We ran TM on the (101̄0) face of HfNiAuAl intermetallic (P3̄m1, trigonal) (film 11.0 angstroms in thickness) and found that its density of states within about 0.2 eV of the Fermi energy is 0.631 states/eV per atom. When a bromine-for-fluorine substitution (BrF) (site 1 of 3) in a sheet of In₃SeF₇ (site fraction 1/21) is calculated with DFT (PBEsol) (remark: doubtful), the CBM depth below vacuum is 4.40 eV.